When Ba3MgPu2O9 (space group P-3m1) is calculated with r²SCAN, the electron effective mass is 29.00 electron masses.